When the first intermediate in the aqueous oxidation of the Ga-P bond of Ga(OH)2(H2O)-PH2 (a cluster model of GaP) by H2O2 (4 further explicit waters, etchant at 1 mol/L, multistep oxidation; at this point: with the bond whole and a new group other than water on the metal) is calculated with ωB97M-V/SMD//B3LYP-D4, the Ga-P WBO (bond to leaving group) is 0.95, the q_IAO(central Ga) is 1.09 e and the IAO partial charge of the leaving phosphorus atom is -0.21 e.